At the rVV10 level, WS3 in Pm-3m (remark: doubtful: it includes the strain energy of another functional's geometry) shows a relative energy E_rel (reference: P4/nmm structure) of 84.38 meV atom⁻¹. At the PBE+D3(BJ) level, AgI in F-43m (started as zinc blende) shows a relative energy E_rel (reference: P4/nmm structure) of 10.93 meV atom⁻¹.